Computed values

[r2SCAN molecular dynamics] bare W(100), one impact of a neutral 8 eV He atom, incident along the normal, on a line that passes 0.77 Å from W at the top and 1.23 Å from W 1.5 Å below the top, slab at 0 K, depths below the host's highest atom, negative above it (remark: one trajectory, not a mean): distance from the projectile to its nearest atom (at 0.7 fs) = 3.51 Å, distance from the projectile to its nearest atom (at 4 fs) = 2.88 Å, distance from the projectile to its nearest atom (at 7.3 fs) = 2.26 Å, distance from the projectile to its nearest atom (at 10.8 fs) = 1.66 Å, distance from the projectile to its nearest atom (at 14.6 fs) = 1.29 Å, distance from the projectile to its nearest atom (at 16 fs) = 1.38 Å